formula & symmetry & system & functional & result \\
\hline
B$_4$Ba$_7$Se$_{13}$ & C2/c & - & r2SCAN+rVV10 & net moment 0.00 μB per atom \\
Ga$_5$O$_{12}$Sc$_3$ & Cm & - & DD-r2SCANH with spin-orbit coupling & excess of the least direct gap over the band gap by DD-r2SCANH 0.00 eV \\
CdCu$_2$Zr & Fm-3m & (211) facet & r2SCAN & work function 3.97 eV \\
Ni2Mn3O8 & C2/m & (010) surface & HSE06, as a correction to r2SCAN+U+rVV10 & ionisation energy by HSE06 6.31 eV; electron affinity by HSE06 3.44 eV \\
Ga$_3$Pd$_5$ & Pbam & - & PBEsol & shear modulus 45 GPa; Young's modulus 124 GPa \\
Hf3Zr2N4 & C2/m & (001) surface & r2SCAN & work function 3.24 eV \\
Sr2MnZn2As2O2 & I4/mmm & - & r2SCAN & net moment 0.00 μB per atom \\
AgTaO3 & R-3c & interstitial Cu & r2SCAN & volume that one added Cu atom takes up 12.2 Å³; change of the cell's net moment with one Cu atom added 0.00 μB \\